DFT results

tetragonal Au2YMg2 (I4/mmm, no. 139), substitutional Cu on the Au site, 1 in 10 by PBEsol -> N(E) within ~0.4 eV of EF 0.534 states/eV per atom
trigonal MoCrCN (P-3m1, no. 164) by PET-OMat-S (machine-learned potential) -> C44 277.9 GPa, ν_VRH 0.218, isotropic aggregate VP 9.402 km/s, transverse acoustic velocity vT in polycrystalline form 5.648 km/s, Debye temperature from elastic constants 888.4 K
tetragonal SnGa2Au5La (P4/mmm, no. 123) by HISS -> N(E) within ~0.4 eV of EF 0.324 states/eV per atom
tetragonal CuAg3 (P4/nmm, no. 129), substitutional Zn on the Ag site (site 3 of 3), 1 in 24 by r2SCAN -> N(E) within ~0.4 eV of EF 0.283 states/eV per atom
MgTiTa (P4/nmm), (110) surface, 9.2 Å film by MS0 (remark: doubtful: it includes the strain energy of another functional's geometry) -> E_surf 1.72 J m-2
Ta3W2Mo (Pm) by r2SCAN -> unit-cell parameter a 2.833 Å, unit-cell edge length b 4.534 Å, c lattice constant 7.830 Å
tetragonal Cr2WV (P4/mmm, no. 123) by HSEsol -> N(E) within ~0.4 eV of EF 0.492 states/eV per atom
monoclinic Mo2W5Ta5 (C2/m, no. 12), neutral Ta vacancy (next to 2 Mo, 2 Ta and 4 W), 36-atom cell by r2SCAN -> average outward movement of the atoms coordinating the defect site -0.074 Å, maximum atomic displacement in the host lattice 0.108 Å